Computed values

Within rev-vdW-DF2, AlClI₂ on the Al-terminated (110) surface of D0₂₃ ZrAl₃ (remark: some starts fell apart, so it may be short-lived) is found to have a shortest bond from adsorbate Al to surface Zr of 2.79 Å, a shortest bond from adsorbate Al to surface Al of 2.84 Å, a shortest bond from adsorbate Cl to surface Al of 2.37 Å, a shortest bond from adsorbate I to surface Al of 2.88 Å, a Al-Cl bond length within the adsorbate of 2.39 Å and a longest Al-I bond length within the adsorbate of 2.75 Å.